{"compound": "GaB2NSb2", "space_group": "P3m1, trigonal", "method": "BLYP", "energy of formation [eV/atom]": 0.23}
{"compound": "RbCdInCl6", "space_group": "P312, trigonal", "method": "HLE17", "mean electron mass [m_e]": 1.20}
{"compound": "Pt3Al", "space_group": "P-6m2, hexagonal", "system": "with the lattice vectors of Au3Al", "method": "r²SCAN-L", "remark": "doubtful", "mean Fermi velocity [10⁵ m/s]": 5.459}
{"compound": "CaIr2O6", "space_group": "P-31m, trigonal", "method": "DFT (PBEsol)", "energy of formation [eV/atom]": -1.31}
{"compound": "NbWRhAl", "space_group": "P4mm, tetragonal", "method": "DFT (PBEsol)", "remark": "without LO-TO splitting", "top optical phonon [cm-1]": 334}
{"compound": "BaSbO3", "space_group": "P-1", "method": "hybrid DFT (HSE06)", "bulk modulus [GPa]": 137}
{"compound": "L12 FeCu3", "method": "DFT (PBEsol)", "remark": "not the ground state", "energy of formation [eV/atom]": 0.24}
{"compound": "Pt5Mg", "space_group": "P4/mmm, tetragonal", "method": "MACE-MPA-0 (machine-learned potential)", "lowest optical phonon at the zone centre (negative if imaginary) [cm⁻¹]": 49.14}
{"compound": "Zn3TeS2", "space_group": "I2_12_12_1, orthorhombic", "system": "+3% (001) biaxial strain, out-of-plane dimension fixed", "method": "hybrid DFT (HSE06)", "calculated band gap [eV]": 1.69}
{"compound": "RuCo3Al4", "space_group": "P4/mmm, tetragonal", "method": "OFR2", "density of states within about 0.2 eV of the Fermi level [states/eV per atom]": 0.358}
{"compound": "LiZrIrNi", "space_group": "F-43m, cubic", "method": "DFT (r2SCAN)", "density [g/cm³]": 9.845, "mean distance to the nearest neighbour [Å]": 2.674, "lattice constant a [Å]": 6.175, "mean distance from the Li site to its 8 nearest neighbours [Å]": 2.674}
{"compound": "Mg2TeSe", "space_group": "P4/mmm, tetragonal", "system": "1/1 superlattice", "method": "GLLB-SC", "calculated band gap [eV]": 2.27}